DFT results

1. KLi6RhO6 (R-3m): r²SCAN modulus of the lithium nuclear quadrupole coupling e²Qq/h 0.193 MHz, highest Li NQR frequency 0.098 MHz, electric field gradient V_zz at Rh 12.1 ×10²¹ V/m², η_Q(Rh) 0.00, electric field gradient V_zz at O 8.50 ×10²¹ V/m², η_Q(O) 0.30